Calculated properties

| crystal | symmetry | theory | result | experiment |
|---|---|---|---|---|
| tetragonal lanthanum oxide fluoride | P4/nmm | GGA-PBEsol | a 4.035 angstrom; length of lattice vector c 5.771 angstrom | a = 4.091, c = 5.852 Å (γ, PbFCl type) |
| orthorhombic As2B5P3 | Imm2 | r²SCAN | a 3.277 angstrom; unit-cell parameter b 16.39 angstrom; length of lattice vector c 4.631 angstrom | - |